1. Ir(100) with adsorbed CHCHCO: rev-vdW-DF2 shortest bond from adsorbate C to surface Ir 2.04 Å, C-H bond length within the adsorbate 1.10 Å, longest C-C bond length within the adsorbate 1.53 Å, C-O bond length within the adsorbate 1.22 Å